Simulation summary

Zr(NMe2)4 adsorbed on β-Si3N4(0001) with 6.0 NH2 and 6.0 NH per nm² (0.67 intact molecules per nm²) was studied in r2SCAN+rVV10, where its shortest hydrogen bond (N-H···N, from the surface's H to the acceptor) equals 2.29 Å and its largest change in Zr-N bond length on adsorption equals 0.016 Å.
Within HSE06, H in an interstitial position in rutile germanium dioxide in No. 136 (in the lowest-energy configuration along its migration path) (remark: not checked against measurements) is found to have a lowest principal value of the elastic dipole (positive if it expands the crystal) (charge +1, Fermi level at the valence band top) of -1.6 eV, a middle principal value of the elastic dipole (positive if it expands the crystal) (charge +1, Fermi level at the valence band top) of 4.0 eV and a highest principal value of the elastic dipole (positive if it expands the crystal) (charge +1, Fermi level at the valence band top) of 11.3 eV.